First-principles data

- zinc-blende GaAs in F-43m, Sn on Ga's site next to a vacancy of Ga, charge -1, spin 1/2, about C1 symmetry, nucleus: As with 3 Ga at 2.42 to 2.45 Å, 3.66 Å from the atom with the most spin: DD-PBE0 on HSE06 geometries (remark: probably depends on the cell's size; sensitive to the k-mesh; the isotropic part lacks core polarization) Fermi contact hyperfine constant of ⁷⁵As 72.6 MHz, b(⁷⁵As) (anisotropic hf term, A∥ = a + 2b) 15.2 MHz